Formula; Symmetry; Theory; Remark; Bulk modulus B0 [GPa]
cubic Nb-Rh compound Nb3Rh; Pm-3n, #223; r2SCAN meta-GGA; -; 215
orthorhombic Sc-Ni-Cu compound Sc3NiCu2; Cmmm, #65; MACE-MPA-0 (machine-learned potential); -; 91
orthorhombic Cu-Ag-Al compound Cu2Ag3Al4; Fmm2, #42; PET-OMat-S (machine-learned potential); -; 96
Y2Sc4InGaC2; I4/mmm; HSEsol; doubtful: differences from other cells or methods may come from unequal k-meshes, smearings or other settings; 103
orthorhombic Rh-Ag-Zn compound Rh2AgZn3; Cmmm, #65; PET-MAD-S 1.6 (machine-learned potential); -; 151
tetragonal Sc-Cu-Zn compound Sc3Cu2Zn; P4/mmm, #123; PET-OMat-S (machine-learned potential); -; 79
hexagonal Mo-Co compound MoCo2; P6_3/mmc, #194; EAM (force field); -; 174
monoclinic Nb-Mo-W-Al compound NbMoW12Al2; C2/m, #12; DFT (PBEsol); -; 277
hexagonal SnZnS2 (tin zinc sulfide); P6_3mc, #186; vdW-DF-cx; -; 51
tetragonal Lu-Sc-Ru-Al compound LuSc5Ru4Al2; I4/mmm, #139; PET-OMAD-S (machine-learned potential); -; 113
K4ICl3; Pm-3m; DFT-LDA; -; 21
tetragonal W-Co-Pt compound W2CoPt; I4/mmm, #139; MACE-MPA-0 (machine-learned potential); -; 302